At the RPBE ΔSCF on r²SCAN+rVV10 geometries level, a surface Cu atom (bonded to 9 Cu, and to Ge of the adsorbate; level with the adsorbate-free surface's top heavy atom; one of 2 alike) beside reacted GeI4 (split into GeI (on Cu) and 3 × I (on Cu)) on bare Cu(111) (coverage 1.14 per nm²) (remark: its lab check passed, but had no case like this; other products may be lower) shows a Cu 2p3/2 binding energy (referenced to the Fermi level, calibrated to one measured line) of 932.98 eV and a ΔBE(Cu 2p3/2) vs. the substrate peak of 0.17 eV.